Calculations on the (112̄0) facet of Ni₂SeS in P6̄m2, no. 187 (3.6 Å film) with RPBE (remark: doubtful: it includes the strain energy of another functional's geometry) yield a surface energy of 0.07 J/m2.
Calculations on the (010) facet of Cu₅Ni in C2/m, no. 12 (15.1 Å film) with r²SCAN (remark: doubtful: it includes the strain energy of another functional's geometry) yield a surface energy of 1.86 J/m2.
Calculations on the (010) facet of Al₃CuNiCo in Amm2, no. 38 (6.1 Å film) with SevenNet-l3i5 (machine-learned potential) yield a surface energy of 1.32 J/m2.
With r²SCAN, we obtain for the (10-10) surface of ZrN in P63/mmc (5.5 Å film) (remark: doubtful: it includes the strain energy of another functional's geometry) a surface energy of 1.62 J/m2.
With MACE-MPA-0+D3(BJ) (machine-learned potential), we obtain for the (112̄0) facet of Al₂InNP₂ in P3m1, no. 156 (7.5 Å film) a surface energy of 0.52 J/m2.
Calculations on the (100) facet of Ni₂YSi₂ in I4/mmm, no. 139 (7.8 Å film) with GGA-PBEsol yield a surface energy of 2.02 J/m2.
With GGA-PBEsol, we obtain for the (101̄0) facet of alpha-NiS (11.8 Å film) a surface energy of 0.64 J/m2.
Calculations on the (010) facet of Mo₂W₂Nb in Fmmm, no. 69 (4.5 Å film) with MACE-MPA-0 (machine-learned potential) yield a surface energy of 2.66 J/m2.
With GGA-PBE, we obtain for the (110) facet of Ru₂VTa in P4/mmm, no. 123 (4.1 Å film) (remark: doubtful: it includes the strain energy of another functional's geometry) a surface energy of 2.49 J/m2.
As measured, Cu (Fm-3m) has a mean surface energy of 1.67 J/m² (near melting point). With EAM (force field), we obtain for the (001) surface of Cu in Fm-3m (7.3 Å film) a surface energy of 1.29 J/m2.
With PET-OMat-S (machine-learned potential), we obtain for the (001) surface of ZnBi in Pbca (4.2 Å film) a surface energy of 0.16 J/m2.
Calculations on the (110) facet of chalcopyrite SnBeAs₂ (7.9 Å film) with PBEsol+D3(BJ) (remark: doubtful: it includes the strain energy of another functional's geometry) yield a surface energy of 1.11 J/m2.
Calculations on the (010) facet of WGeSi in Cm, no. 8 (9.2 Å film) with PET-OMat-S (machine-learned potential) yield a surface energy of 1.71 J/m2.
Calculations on the (101̄0) facet of TiK₂F₆ in P3̄m1, no. 164 (4.9 Å film) with GGA-PBEsol yield a surface energy of 0.22 J/m2.
With r²SCAN, we obtain for the (010) facet of AlIn₂PAs₂ in Cm, no. 8 (4.2 Å film) (remark: doubtful: it includes the strain energy of another functional's geometry) a surface energy of 0.57 J/m2.
Calculations on the (001) surface of NaBiO2 in C2/c (9.6 Å film) with GGA-PBE yield a surface energy of 0.33 J/m2.